Calculated properties

Task: estimate the HISS result for CsMnBr3 (cesium manganese bromide) in P63/mmc, #194 ((0001) plane strained biaxially by +1%) (remark: not the ground state).
Answer: calculated band gap 4.4 eV

Q: What does LDA give for Ca2CoBiO6 in C2/m, #12?
A: The calculated band gap is 0.0 eV.

Q: What does HSE06 give for SrMgAg2In2 in P-3m1, #164 ((0001) plane strained biaxially by +0.5%)?
A: The calculated band gap is 0.0 eV.

Task: estimate the r2SCAN result for Mg3Y4Co2 in P2/m, #10 (+1.5% axial strain along [100] at fixed cross-section).
Answer: calculated band gap 0.0 eV

Q: What does evGW0@PBEsol give for CuAgP2O4 in P1, #1 (using the CuAgAs2O4 cell parameters)?
A: The calculated band gap is 4.6 eV.

Q: What does HSE06 give for BaPbGe2O6 in Fm-3m (on the lattice of SrPbGe2O6)?
A: The calculated band gap is 1.2 eV.

Q: What does PBEsol+DMFT give for K2MgCoH6 in P-3m1, #164 (under 2.5 GPa)?
A: The calculated band gap is 0.0 eV.

As measured, Pd2Se (phase not stated) has a band gap of 0 eV (a metal, no gap).
Task: estimate the N12-SX result for Pd2Se in P63/mmc, #194.
Answer: calculated band gap 0.0 eV

Q: What does r2SCAN give for Nb8Co4SnSb3 in Cm?
A: The calculated band gap is 0.0 eV.

Task: estimate the evGW0@r2SCAN result for C10H6B2F4N4 in C2/m, #12 (under 6 GPa).
Answer: calculated band gap 6.3 eV

Task: estimate the r2SCAN result for In4SbSe3 in I4/mmm (+1% biaxial strain in the (001) plane, other dimensions held).
Answer: calculated band gap 0.0 eV

Q: What does LDA give for MnPt2Co in I4/mmm, #139 (remark: not the ground state)?
A: The calculated band gap is 0.0 eV.

Q: What does r2SCAN+D3(BJ) give for BiSbS3 in C2/m, #12 (using the BiSbSe3 cell parameters)?
A: The calculated band gap is 1.0 eV.

Task: estimate the PBEsol+DMFT result for Zr3TiO8 in I-42m (-0.8% biaxial strain in the (001) plane).
Answer: calculated band gap 4.9 eV

Q: What does HSE06 give for TeSe3O in P1, #1 ((001) plane strained biaxially by -1.5%)?
A: The calculated band gap is 1.7 eV.

Task: estimate the HSE06 result for YCo2P2 in P4/nmm, #129.
Answer: calculated band gap 0.0 eV